Computed values

| Compound | Symmetry | System | Method | Result |
|---|---|---|---|---|
| Ti4CdSnC2 | P-6m2 | - | SevenNet-l3i5 (machine-learned potential) | bulk modulus B 118 GPa |
| GeSiO4 | Cmmm | on the lattice of SnSiO4 | HSE06@PBE | calculated smallest direct gap 2.892 eV |